Computed values

PET-OMat-S (machine-learned potential) gives SiSb in Fm-3m a volume of 22.4 Å³/atom.
MACE-MPA-0 (machine-learned potential) gives monoclinic tantalum niobium carbide TaNbC2 in C2/m, monoclinic (remark: without LO-TO splitting) a highest zone-center phonon of 678 cm-1.
PW91 predicts that SnPTe3 in P21/c (remark: doubtful: it includes the strain energy of another functional's geometry) has a formation energy of -0.03 eV/atom.
GW (G0W0 from PBE) predicts that trigonal hafnium tin sulfide HfSnS4 in P3m1, trigonal (sheared by +1.5% between the [1-100] and [11-20] axes) has a calculated band gap of 1.96 eV.
PET-OMat-S (machine-learned potential) gives rhombohedral praseodymium titanium oxide PrTiO3 in R-3c, rhombohedral (-2% biaxial strain parallel to (0001)) a volume of 12.2 Å³/atom.
r²SCAN gives tetragonal copper zinc tin oxide Cu2ZnSnO4 in P4mm, tetragonal (at 4.5 GPa) a density of states within about 0.2 eV of the Fermi level of 0.269 states/eV per atom.
DFT-LDA gives ZrTiO4 in P21 (-1.5% uniaxial strain along [010]) a lattice constant a of 4.943 Å, a lattice constant b of 4.955 Å, a lattice constant c of 5.104 Å, a density of 5.469 g/cm³, a mean distance to the nearest neighbour of 1.969 Å and a shortest distance from Zr to its first shell of neighbours of 2.022 Å. In experiments on unstrained ZrTiO4 (orthorhombic, Pbcn), the density is 5.15 g/cm³ (theoretical density from unit cell).
GGA-PBEsol gives trigonal InGaPSb in P3m1, trigonal (+0.5% biaxial strain parallel to (0001)) a calculated band gap of 0.00 eV.
DFT-LDA predicts that CdZnPF in P-6m2 has a calculated band gap of 0.00 eV.
GGA-PBEsol predicts that trigonal indium gallium nitride InGaN2 in P3m1, trigonal has a formation energy of -0.22 eV/atom.
revPBE gives rhombohedral strontium magnesium platinum oxide Sr3MgPtO6 in R-3c, rhombohedral (remark: doubtful: the differences between the cells may be largely numerical noise or rounding) a hole mass (harmonic mean over directions) of 1.749 m_e.
DFT-LDA gives tetragonal Mn-Au-Zn compound Mn2AuZn in P4/mmm, tetragonal (remark: doubtful: it includes the strain energy of another functional's geometry) a formation energy of 0.26 eV/atom.